Calculated properties

Within r2SCAN meta-GGA, K3B6O10Br [R3m] (at 600 K) is found to have an intragrain lattice thermal conductivity along a for a grain size of 100 nm of 1.5 W/m·K, a b-axis lattice thermal conductivity of a single 100 nm grain of 1.5 W/m·K and a c-axis lattice thermal conductivity of a single 100 nm grain of 1.3 W/m·K.

orthorhombic UVSe₃ [Pnma] (absolute temperature 600 K) was studied in r2SCAN meta-GGA, where its intragrain lattice thermal conductivity along a for a grain size of 100 nm equals 0.97 W/m·K, its b-axis lattice thermal conductivity of a single 100 nm grain equals 0.87 W/m·K and its c-axis lattice thermal conductivity of a single 100 nm grain equals 0.63 W/m·K.

rhombohedral ordered Mg₀.₇₅Zn₀.₂₅O [R-3m] (absolute temperature 300 K) was studied in r2SCAN meta-GGA, where its intragrain lattice thermal conductivity along a for a grain size of 100 nm equals 12 W/m·K, its b-axis lattice thermal conductivity of a single 100 nm grain equals 12 W/m·K and its c-axis lattice thermal conductivity of a single 100 nm grain equals 4.5 W/m·K.

Within r2SCAN meta-GGA, orthorhombic CaCu₂O₄ [Pmna] (absolute temperature 300 K) is found to have an intragrain lattice thermal conductivity along a for a grain size of 100 nm of 9.0 W/m·K, a b-axis lattice thermal conductivity of a single 100 nm grain of 2.9 W/m·K and a c-axis lattice thermal conductivity of a single 100 nm grain of 6.8 W/m·K.

rhombohedral CuAlF₆ [R-3] (absolute temperature 300 K) was studied in r2SCAN meta-GGA, where its intragrain lattice thermal conductivity along a for a grain size of 100 nm equals 9.7 W/m·K, its b-axis lattice thermal conductivity of a single 100 nm grain equals 9.7 W/m·K and its c-axis lattice thermal conductivity of a single 100 nm grain equals 13 W/m·K.

Ti3P-type Nb₃Si (absolute temperature 600 K) was studied in r2SCAN meta-GGA (remark: metallic, and in good metals electrons carry most of the heat; by PBEsol, their part is 6.6 W/(m K) at 300 K; the lattice part leaves out scattering by electrons, so may be too high), where its intragrain lattice thermal conductivity along a for a grain size of 100 nm equals 3.3 W/m·K, its b-axis lattice thermal conductivity of a single 100 nm grain equals 3.3 W/m·K and its c-axis lattice thermal conductivity of a single 100 nm grain equals 4.2 W/m·K.

Within r2SCAN meta-GGA, tetragonal Mn₂ZrS₄ [P4₁22] (absolute temperature 300 K) is found to have an intragrain lattice thermal conductivity along a for a grain size of 100 nm of 1.6 W/m·K, a b-axis lattice thermal conductivity of a single 100 nm grain of 1.6 W/m·K and a c-axis lattice thermal conductivity of a single 100 nm grain of 1.8 W/m·K.

Within r2SCAN+U, brownmillerite-type Ca₂Cr₂O₅ (absolute temperature 600 K) is found to have an intragrain lattice thermal conductivity along a for a grain size of 100 nm of 2.1 W/m·K, a b-axis lattice thermal conductivity of a single 100 nm grain of 2.1 W/m·K and a c-axis lattice thermal conductivity of a single 100 nm grain of 1.9 W/m·K.

orthorhombic Sr₂CaAs₂ [Ibam] (absolute temperature 300 K) was studied in r2SCAN+rVV10, where its intragrain lattice thermal conductivity along a for a grain size of 100 nm equals 1.4 W/m·K, its b-axis lattice thermal conductivity of a single 100 nm grain equals 1.0 W/m·K and its c-axis lattice thermal conductivity of a single 100 nm grain equals 1.5 W/m·K.

Within r2SCAN meta-GGA, high-pressure orthorhombic FeP₄ (absolute temperature 600 K) is found to have an intragrain lattice thermal conductivity along a for a grain size of 100 nm of 13 W/m·K, a b-axis lattice thermal conductivity of a single 100 nm grain of 11 W/m·K and a c-axis lattice thermal conductivity of a single 100 nm grain of 10 W/m·K.

Within r2SCAN meta-GGA, Ga2O3 [Pbcn] (at 600 K) is found to have an intragrain lattice thermal conductivity along a for a grain size of 100 nm of 4.0 W/m·K, a b-axis lattice thermal conductivity of a single 100 nm grain of 4.2 W/m·K and a c-axis lattice thermal conductivity of a single 100 nm grain of 4.1 W/m·K.

Within r2SCAN meta-GGA, sibirskite (CaBO₂(OH)) (absolute temperature 600 K) is found to have an intragrain lattice thermal conductivity along a for a grain size of 100 nm of 2.5 W/m·K, a b-axis lattice thermal conductivity of a single 100 nm grain of 2.3 W/m·K and a c-axis lattice thermal conductivity of a single 100 nm grain of 2.2 W/m·K.

Within r2SCAN meta-GGA, monoclinic Cd₂Si₂AsP₃ [C2] (absolute temperature 300 K) is found to have an intragrain lattice thermal conductivity along a for a grain size of 100 nm of 3.2 W/m·K, a b-axis lattice thermal conductivity of a single 100 nm grain of 3.2 W/m·K and a c-axis lattice thermal conductivity of a single 100 nm grain of 3.3 W/m·K.

Ca4Bi2O9 [P-3c1] (at 300 K) was studied in r2SCAN meta-GGA, where its intragrain lattice thermal conductivity along a for a grain size of 100 nm equals 3.6 W/m·K, its b-axis lattice thermal conductivity of a single 100 nm grain equals 3.6 W/m·K and its c-axis lattice thermal conductivity of a single 100 nm grain equals 2.8 W/m·K.

Within r2SCAN meta-GGA, monoclinic ordered Sr₀.₂Ca₀.₈S [C2/m] (absolute temperature 600 K) is found to have an intragrain lattice thermal conductivity along a for a grain size of 100 nm of 3.0 W/m·K, a b-axis lattice thermal conductivity of a single 100 nm grain of 3.9 W/m·K and a c-axis lattice thermal conductivity of a single 100 nm grain of 2.8 W/m·K.

Within r2SCAN meta-GGA, triclinic BaAuF₆ [P-1] (absolute temperature 300 K) is found to have an intragrain lattice thermal conductivity along a for a grain size of 100 nm of 1.8 W/m·K, a b-axis lattice thermal conductivity of a single 100 nm grain of 1.7 W/m·K and a c-axis lattice thermal conductivity of a single 100 nm grain of 1.6 W/m·K.